Within HSE06, a (0 0 1) slab of InAlPSb [No. 11] (9.7 Å film) is found to have a calculated energy band gap of 0.0 eV.
A neutral H interstitial in ZrTiSnS6 [P3m1] (36-atom cell) was studied in r2SCAN+D3(BJ), where its largest atomic shift in the host crystal equals 0.143 angstrom.
CdSeO₄ [No. 31] was studied in r²SCAN, where its cell length a equals 6.620 angstrom, its cell parameter along the b axis equals 4.954 angstrom, its lattice constant c equals 4.981 angstrom, its mass density equals 5.192 g cm⁻³, its average nearest-neighbor distance ⟨dNN⟩ equals 1.753 angstrom and its min. internuclear distance equals 1.640 angstrom.
Within HSE06, Cl_C (next to 3 Hf, 1 Nb and 2 V) in VHf₂NbC₄ [No. 2] (1 in 16) is found to have a mean density of states in a window of roughly ±0.4 eV centred on EF of 0.194 states/eV per atom.
Zr_Hf in Sr₂HfSnO₆ [No. 14] (1 in 4) was studied in PBEsol, where its substitution energy equals 0.2 eV.
A (1 0 1) slab of Pd₃Al [No. 140] (4.4 Å film) was studied in HISS, where its mean density of states in a window of roughly ±0.2 eV centred on EF equals 0.287 states/eV per atom.
Within r²SCAN, As substituting for Se (next to 3 Al) in a sheet of InAlSe3 (2.78% As) is found to have a z_max − z_min of the atomic positions of 6.679 angstrom, a mean dopant–neighbour distance over the 3 closest atoms of 2.431 angstrom and a relative variation of the area per atom of -0.697 %.
Within HISS, Nb₇WCo₁₆ [No. 215] is found to have a mean density of states in a window of roughly ±0.4 eV centred on EF of 0.677 states/eV per atom.
Within r²SCAN, Br substituting for Se in a sheet of Zr2VSe6 (1 in 24) (remark: doubtful) is found to have a cell spin magnetic moment of 5.358 μ_B.
Within PBEsol, a (1 0 0) slab of SrMg₄Ga₂ [No. 65] (11.3 Å film) is found to have a mean density of states in a window of roughly ±0.2 eV centred on EF of 0.565 states/eV per atom.
A (1 1 0) slab of B2 HfRu [No. 221] (18.1 Å film) was studied in PBEsol, where its vacuum work function equals 4.4 eV.
Pb2SnMgS4 [P-1] was studied in HSE06, where its average volume per atom equals 24 A^3/atom.
Within r²SCAN, a (1 0 0) slab of CrIr₃ [No. 59] (8.5 Å film) is found to have a vacuum work function of 5.3 eV.
Ge_Sb in Y₈Sb₃Te₄S [No. 166] (1 in 6) was studied in PBEsol, where its substitution energy equals 0.1 eV.
Within r2SCAN+SOC, Cd_In (next to 1 P and 3 Sb) in In₃Ga₃PSb₅ [No. 8] (1 in 9) (remark: doubtful: it includes the strain energy of another functional's geometry) is found to have a substitution energy of 0.4 eV.
A (101̄0) slab of hexagonal GdPdAl (6.2 Å film) was studied in optPBE-vdW (remark: doubtful), where its mean density of states in a window of roughly ±0.2 eV centred on EF equals 1.305 states/eV per atom.
Li₂MgCoF₆ [No. 146] was studied in r2SCAN+rVV10, where its largest atomic spin magnetic moment equals 2.687 μ_B.
Within vdW-DF3-opt1, Br_Te in Co₂AuTe₄ [No. 141] (1 in 16) (remark: doubtful: it includes the strain energy of another functional's geometry) is found to have a substitution energy of 0.1 eV.
Sr6GeN2 [C2/m] was studied in PET-OMat-S (machine-learned potential), where its lowest zone-centre optic mode frequency (negative when imaginary) equals 53.36 cm-1.
Ga_Ni in HfNi₂Si₂ [No. 139] (1 in 10) was studied in HSE06, where its mean density of states in a window of roughly ±0.4 eV centred on EF equals 0.286 states/eV per atom.
The (010) surface of Cd2HgSe2Te [Cm] (8.8 Å film) was studied in PBEsol, where its electron affinity χ equals 4.4 eV.
A (1 0 0) slab of Au₅Zn₂ [No. 15] (12.7 Å film) was studied in PBEsol, where its vacuum work function equals 4.9 eV.
The (001) surface of HfVGe [P4/nmm] (21.6 Å film) was studied in r²SCAN, where its average nearest-neighbor distance ⟨dNN⟩ equals 2.625 angstrom, its slab thickness d between the centres of the outermost atoms equals 19.22 angstrom and its min. internuclear distance equals 2.576 angstrom.
Within PBEsol, Ti₅Ir₆Zn [No. 71] is found to have an average volume per atom of 14 A^3/atom.
Within r2SCAN+rVV10, Te_Se[0] (site 2 of 4) in TaMo₃Se₄Te₄ [No. 1] (24-atom cell, from the pure elements) is found to have a defect formation energy of 0.8 eV.
Ga_Si (site 2 of 2) in α-SrSiO₃ (1 in 6) was studied in PBEsol, where its calculated widest band gap in the vicinity of the Fermi level equals 4.368 eV and its calculated ε(lowest unoccupied) − ε(highest occupied) equals 0.000 eV.
A (101̄1) slab of Mn₃Ge₂ [No. 166] (12.6 Å film) was studied in r²SCAN (remark: doubtful), where its vacuum work function equals 4.4 eV.
In_Mn in MnCr₂SnO₆ [No. 146] (1 in 4) was studied in r²SCAN, where its calculated widest band gap in the vicinity of the Fermi level equals 1.515 eV and its calculated ε(lowest unoccupied) − ε(highest occupied) equals 0.000 eV.
Within PBEsol, V_Zr[0] (site 1 of 2) in Hf₄Zr₃N₇ [No. 12] (42-atom cell, from the pure elements) is found to have a defect formation energy of 3.0 eV.
The (010) surface of PbCdOCl2 [P21/c] (18.1 Å film) was studied in HSE06, where its surface energy equals 0.1 J m-2.
Within rVV10, S_Ta[0] (site 1 of 2) in Ta₂MoVS₈ [No. 25] (24-atom cell, from the pure elements) is found to have a defect formation energy of 5.4 eV.
Within r2SCAN+D3(BJ)-ATM, V_Al[0] in GaAlS₂Se [No. 8] (30-atom cell, from the pure elements) is found to have a defect formation energy of 5.5 eV.